Simulation summary

| Formula | Space group | Case | Functional | Remark | Result |
|---|---|---|---|---|---|
| Mg4NiRh | I422, no. 97 | - | TM | doubtful | density of states within about 0.2 eV of the Fermi level 0.486 states/eV per atom |
| Ta4WMo5 | P4/mmm | (110) surface, 6.8 Å film | r2SCAN+SOC | doubtful | density of states within about 0.2 eV of the Fermi level 0.980 states/eV per atom |
| Ag4CuIn3 | P3m1 | - | HSE | - | density of states within about 0.2 eV of the Fermi level 0.268 states/eV per atom |
| S4V3(1 1 0) slab | C2/m, no. 12 | 6.1 Å thick layer | PBEsol+SOC | not the ground state | density of states within about 0.2 eV of the Fermi level 0.622 states/eV per atom; largest spin moment on one atom 1.207 μB; largest orbital moment on one atom, in size 0.015 μB |
| MoNb4(1 1 0) slab | I4/m, no. 87 | 15.4 Å thick layer | LDA | - | density of states within about 0.2 eV of the Fermi level 1.050 states/eV per atom |
| Hf2ZnIn | - | (110) film, about 8 Å thick | r²SCAN | - | density of states within about 0.2 eV of the Fermi level 0.897 states/eV per atom |
| YNi2In | P63/mmc | (10-10) surface, 11.3 Å film | HSE12s | - | density of states within about 0.2 eV of the Fermi level 0.602 states/eV per atom |
| Ge2Y3 | P4/mbm, no. 127 | - | AM05 | - | density of states within about 0.2 eV of the Fermi level 0.853 states/eV per atom |
| Nb11Ta | - | slab model of the (001) surface, ~15 Å thick, outermost Nb replaced by Cr | GGA-PBEsol | - | density of states within about 0.2 eV of the Fermi level 1.288 states/eV per atom; spin polarisation near the Fermi level 3.38 %; largest spin moment on one atom 2.347 μB |
| corundum-type O3Ti2 | - | - | r²SCAN | - | density of states within about 0.2 eV of the Fermi level 0.440 states/eV per atom |
| TaRu3Si2 | P4/mmm | (101) surface, 11.1 Å film | HSE | - | density of states within about 0.2 eV of the Fermi level 0.287 states/eV per atom |
| RuTa8(1 1 0) slab | I4/mmm, no. 139 | 13.8 Å thick layer | HSE | - | density of states within about 0.2 eV of the Fermi level 0.711 states/eV per atom |